* LiGdO₂(100) surface [Pnma], 11.3-Å-thick slab: HSEsol net magnetization 1.75 Bohr magnetons per atom
* AgMnO₂ [C2/m]: PBEsol+SOC (remark: not the ground state) net magnetization 1.00 Bohr magnetons per atom
* CeGaO₃(100) surface [Pnma], 5.5-Å-thick slab: GGA-PBEsol net magnetization 0.18 Bohr magnetons per atom
* Co2Pt4CuAl [Cm], (010) surface, 5.4 Å film: GGA-PBEsol net magnetization 0.51 Bohr magnetons per atom
* ErPd2Sn [Fm-3m], (110) surface, 7.1 Å film: GGA-PBEsol net magnetization 0.64 Bohr magnetons per atom
* ZrTiSn(001) surface [I4/mmm], 7.8-Å-thick slab: r²SCAN net magnetization 0.66 Bohr magnetons per atom
* Mg₂FeGa₃(101̄0) surface [P6₃/mmc], 13.5-Å-thick slab: r²SCAN net magnetization 0.37 Bohr magnetons per atom
* IrCo5 [Cm], (010) surface, 6.4 Å film: HSE net magnetization 1.78 Bohr magnetons per atom